Calculated properties

Ti2Al3 (#83) by DFT (r2SCAN) => formation energy per atom -0.5 eV per atom
ordered Zr0.4Ti0.6O (#12) by MACE-MPA-0 (machine-learned potential) => formation energy per atom -2.6 eV per atom
CaPd2Zn2 (#139) by BEEF-vdW (remark: doubtful: it includes the strain energy of another functional's geometry) => formation energy per atom -0.6 eV per atom
AgAu3Sb (#15) by DFT-PBEsol => formation energy per atom 0.0 eV per atom